First-principles data

COH on the (110) surface of tungsten; r²SCAN+rVV10//rev-vdW-DF2 (remark: the same calculation in rev-vdW-DF2 missed its lab check); formation energy (against CH4(g), H2O(g) and H2(g)): 0.67 eV
orthorhombic AuCaIn (Pnma, No. 62), r2SCAN cell and atomic positions, with c > a > b; PBEsol + Boltzmann transport with a constant relaxation time (remark: the same calculation in r2SCAN missed its lab check on Hall coefficients for a constant mean free path); ordinary weak-field Hall coefficient at 295 K (negative if electron-like) (field along a): 3.25 ×10⁻¹⁰ m³/C; ordinary weak-field Hall coefficient at 295 K (negative if electron-like) (field along b): -5.73 ×10⁻¹⁰ m³/C; ordinary weak-field Hall coefficient at 295 K (negative if electron-like) (field along c): -3.18 ×10⁻¹⁰ m³/C; ordinary weak-field Hall coefficient at 295 K (negative if electron-like) (averaged over directions): -1.89 ×10⁻¹⁰ m³/C